Simulation summary

Formula  Method  Remark  n-type Schottky barrier height [eV]  p-type Schottky barrier height [eV]
tetragonal ZrAl3(101)/cubic BaF2(110) stack  r²SCAN+rVV10 with HSE06 band edges  this method failed a lab check: a barrier's change between two metals on one substrate  2.25  6.58
NiBi2/GaN(000-1) contact  r²SCAN with HSE06 band edges  this method failed its lab check  1.45  1.70